Calculated properties

Calculations on AgMg2GaTe4 [I-42m] (at 300 K) with r²SCAN+rVV10 yield a lattice thermal conductivity along the a axis of 2.6 W m⁻¹ K⁻¹, a b-direction phonon thermal conductivity kph of 2.6 W m⁻¹ K⁻¹ and a κ_lat (c axis) of 2.5 W m⁻¹ K⁻¹. With r²SCAN, we obtain for α-tungsten monoboride [I41/amd, No. 141] (300 K) (remark: metallic, and in good metals electrons carry most of the heat; the lattice part leaves out scattering by electrons, so may be too high) an electronic thermal conductivity from the Wiedemann–Franz law at 300 K of 49 W m⁻¹ K⁻¹, a lattice thermal conductivity along the a axis of 33 W m⁻¹ K⁻¹, a b-direction phonon thermal conductivity kph of 33 W m⁻¹ K⁻¹ and a κ_lat (c axis) of 24 W m⁻¹ K⁻¹. Measurements on it find a thermal conductivity of 46.89 W/(m K). With r²SCAN, we obtain for europium stannate [Fd-3m, No. 227] a first moment of the normalized europium partial phonon density of states of 131 cm⁻¹, a first moment of the normalized tin partial phonon density of states of 217 cm⁻¹ and a first moment of the normalized oxygen partial phonon density of states of 423 cm⁻¹. With r²SCAN, we obtain for ordered Hg0.25Cd0.75S [P-43m, No. 215] a hole polaron binding energy (Fröhlich model) of 40 meV and a large-polaron binding energy for electrons of 16 meV. Calculations on Sr2Sn [Pnma, No. 62] with HSE06 with spin–orbit coupling yield an intrinsic thermopower at 300 K of -235 μV/K, an intrinsic thermopower at 600 K of -195 μV/K and an intrinsic thermopower at 900 K of -204 μV/K. Calculations on Y3Mg7Ru [P63/mmc, No. 194] with r²SCAN (remark: without LO-TO splitting) yield a maximum zone-center phonon frequency (no LO-TO splitting) of 325 cm⁻¹. With r²SCAN with spin–orbit coupling, we obtain for Se2S [P1, No. 1] (remark: The undoped crystal's own electrons and holes change the coefficient by 10 μV/K or more up to 10¹⁸ per cm³ at 900 K, and the second set's often at heavier doping and lower temperature too. Those values hang on the gap, and on giving electrons and holes the same relaxation time. r2SCAN usually makes a gap too narrow. HSE06 gives these bands a gap of 1.95 eV) a Seebeck coefficient α (undoped, direction of maximum σ, T = 900 K) of -677 μV/K, an undoped Seebeck coefficient along the second-best conducting direction at 900 K of -568 μV/K and a 900 K undoped thermopower along the axis of third-highest σ of 273 μV/K. Calculations on Li2In2SiS6 [Cc, No. 9] with r²SCAN yield an explicit (electron-phonon) part of the temperature derivative of the energy gap at 300 K of -0.86 meV/K, a constant-volume zero-point band-gap renormalisation of -203 meV and a fixed-lattice el-ph ΔEg(300 K) including ZPR of -377 meV.